Computed values

hexagonal Mg3Au3Al2 [P6_3/mcm] by r2SCAN meta-GGA -> mean Bader charge on magnesium atoms 1.55 e, mean Bader charge on gold atoms -2.48 e, mean Bader charge on aluminum atoms 1.40 e
orthorhombic RbBeScSe3 [Cmcm] by r²SCAN+rVV10 -> mean Bader charge on rubidium atoms 0.82 e, mean Bader charge on beryllium atoms 1.63 e, mean Bader charge on scandium atoms 1.81 e, mean Bader charge on selenium atoms -1.42 e
C54-TiSi2 by r2SCAN meta-GGA -> mean Bader charge on titanium atoms 1.25 e, mean Bader charge on silicon atoms -0.63 e
tetragonal Hg2BrCl [I4mm] by r²SCAN+rVV10 -> mean Bader charge on mercury atoms 0.49 e, mean Bader charge on bromine atoms -0.43 e, mean Bader charge on chlorine atoms -0.55 e
rhombohedral Li6NpO6 [R-3m] by r²SCAN+U -> mean Bader charge on lithium atoms 0.89 e, mean Bader charge on neptunium atoms 2.79 e, mean Bader charge on oxygen atoms -1.35 e
K5Cr2S6 [Cc] by r²SCAN+rVV10 -> mean Bader charge on potassium atoms 0.82 e, mean Bader charge on chromium atoms 1.32 e, mean Bader charge on sulfur atoms -1.13 e
monoclinic TiPd3In [C2/c] by r2SCAN meta-GGA -> mean Bader charge on titanium atoms 1.48 e, mean Bader charge on palladium atoms -0.66 e, mean Bader charge on indium atoms 0.49 e
La4AlSn8 [Pmm2] by r2SCAN meta-GGA -> mean Bader charge on lanthanum atoms 1.39 e, mean Bader charge on aluminum atoms 0.93 e, mean Bader charge on tin atoms -0.81 e
Rb2IF5 [P-1] by r2SCAN meta-GGA -> mean Bader charge on rubidium atoms 0.91 e, mean Bader charge on iodine atoms 1.90 e, mean Bader charge on fluorine atoms -0.74 e
C17H14ClCuN5O2 [P-1] by r²SCAN+rVV10 -> mean Bader charge on copper atoms 1.13 e, mean Bader charge on carbon atoms 0.36 e, mean Bader charge on oxygen atoms -1.23 e, mean Bader charge on nitrogen atoms -1.34 e, mean Bader charge on hydrogen atoms 0.18 e, mean Bader charge on chlorine atoms -0.64 e
orthorhombic CuPd2Te2 [Ibam] by r2SCAN meta-GGA -> mean Bader charge on copper atoms 0.22 e, mean Bader charge on palladium atoms -0.14 e, mean Bader charge on tellurium atoms 0.03 e
hexagonal V2Au3Sb4 [P6_3/mmc] by r2SCAN meta-GGA -> mean Bader charge on vanadium atoms 0.94 e, mean Bader charge on gold atoms -0.50 e, mean Bader charge on antimony atoms -0.10 e
cubic Fr2PtCl6 [Fm-3m] by r²SCAN+rVV10 -> mean Bader charge on francium atoms 0.88 e, mean Bader charge on platinum atoms 1.08 e, mean Bader charge on chlorine atoms -0.47 e
TiW [Amm2] by r2SCAN meta-GGA -> mean Bader charge on titanium atoms 1.01 e, mean Bader charge on tungsten atoms -1.01 e
orthorhombic HgCd2Te2Se [Cmc2_1] by r²SCAN+rVV10 -> mean Bader charge on mercury atoms 0.32 e, mean Bader charge on cadmium atoms 0.66 e, mean Bader charge on tellurium atoms -0.50 e, mean Bader charge on selenium atoms -0.63 e
orthorhombic Ag4AuGa [Amm2] by r2SCAN meta-GGA -> mean Bader charge on silver atoms 0.02 e, mean Bader charge on gold atoms -0.30 e, mean Bader charge on gallium atoms 0.21 e
rhombohedral YScTeS [R3m] by r2SCAN meta-GGA -> mean Bader charge on yttrium atoms 1.69 e, mean Bader charge on scandium atoms 1.51 e, mean Bader charge on tellurium atoms -1.36 e, mean Bader charge on sulfur atoms -1.84 e
monoclinic Sr3BiAlO6 [P2_1/c] by r2SCAN meta-GGA -> mean Bader charge on strontium atoms 1.58 e, mean Bader charge on bismuth atoms 1.65 e, mean Bader charge on aluminum atoms 2.57 e, mean Bader charge on oxygen atoms -1.50 e
triclinic C28H20N2O4 [P-1] by r²SCAN+rVV10 -> mean Bader charge on carbon atoms 0.18 e, mean Bader charge on hydrogen atoms 0.07 e, mean Bader charge on oxygen atoms -1.20 e, mean Bader charge on nitrogen atoms -0.82 e
monoclinic NaMgCuH4 [P2_1/m] by r2SCAN meta-GGA -> mean Bader charge on sodium atoms 0.85 e, mean Bader charge on magnesium atoms 1.68 e, mean Bader charge on copper atoms -0.08 e, mean Bader charge on hydrogen atoms -0.61 e
Ag2PtBr5 [Cmcm] by r²SCAN+rVV10 -> mean Bader charge on silver atoms 0.51 e, mean Bader charge on platinum atoms 0.53 e, mean Bader charge on bromine atoms -0.31 e
hexagonal MgHfIn [P6_3/mmc] by r2SCAN meta-GGA -> mean Bader charge on magnesium atoms 1.51 e, mean Bader charge on hafnium atoms 0.53 e, mean Bader charge on indium atoms -2.04 e
Ag4Se [I4/m] by r2SCAN meta-GGA -> mean Bader charge on silver atoms 0.14 e, mean Bader charge on selenium atoms -0.54 e
orthorhombic Zr6PdZn5 [Immm] by r2SCAN meta-GGA -> mean Bader charge on zirconium atoms 1.17 e, mean Bader charge on palladium atoms -1.67 e, mean Bader charge on zinc atoms -1.07 e
Li2HfZrIr2Ge2 [P-4m2] by r2SCAN meta-GGA -> mean Bader charge on lithium atoms 0.84 e, mean Bader charge on hafnium atoms 1.56 e, mean Bader charge on zirconium atoms 1.52 e, mean Bader charge on iridium atoms -1.96 e, mean Bader charge on germanium atoms -0.42 e
monoclinic Cs2SbHCl6 [Cm] by r²SCAN+rVV10 -> mean Bader charge on cesium atoms 0.89 e, mean Bader charge on antimony atoms 1.67 e, mean Bader charge on hydrogen atoms 0.42 e, mean Bader charge on chlorine atoms -0.64 e
monoclinic Ni3Pt2Ga2 [C2/m] by r2SCAN meta-GGA -> mean Bader charge on nickel atoms 0.11 e, mean Bader charge on platinum atoms -0.88 e, mean Bader charge on gallium atoms 0.71 e
orthorhombic La11Mg9Pd4 [Cmmm] by r2SCAN meta-GGA -> mean Bader charge on lanthanum atoms 0.90 e, mean Bader charge on magnesium atoms -0.17 e, mean Bader charge on palladium atoms -2.11 e
trigonal Y3CBiN [P-3m1] by r2SCAN meta-GGA -> mean Bader charge on yttrium atoms 1.75 e, mean Bader charge on carbon atoms -2.22 e, mean Bader charge on bismuth atoms -0.99 e, mean Bader charge on nitrogen atoms -2.04 e
orthorhombic Cr2TeSe2 [Immm] by r2SCAN meta-GGA -> mean Bader charge on chromium atoms 1.18 e, mean Bader charge on tellurium atoms -0.73 e, mean Bader charge on selenium atoms -0.81 e
SrMgCuZn2 [Imm2] by r2SCAN meta-GGA -> mean Bader charge on strontium atoms 1.34 e, mean Bader charge on magnesium atoms 1.37 e, mean Bader charge on copper atoms -1.14 e, mean Bader charge on zinc atoms -0.78 e
monoclinic Au2InTe3 [Cc] by r²SCAN+rVV10 -> mean Bader charge on gold atoms -0.27 e, mean Bader charge on indium atoms 0.76 e, mean Bader charge on tellurium atoms -0.08 e